Computed values

## FeCoB$_2$ (Pmn2$_1$), (010) plane strained biaxially by -1.5%
PBEsol results
maximum first-shell bond length around cobalt: 2.111 Å
relative change in the (010) interplanar spacing: 1.901 %

## CoNi3O4 (Cmmm), +1% uniaxial strain along [001]
PBE results
maximum first-shell bond length around cobalt: 2.153 Å
mean transverse strain ε$_{trans}$: -0.364 %

## CoNbO$_4$ (Cmmm)
PBEsol results
maximum first-shell bond length around cobalt: 1.900 Å

## monoclinic CoGe (C2/m), +1.6% biaxial strain in the (001) plane
LDA results
maximum first-shell bond length around cobalt: 2.675 Å
relative change in the (001) interplanar spacing: -0.982 %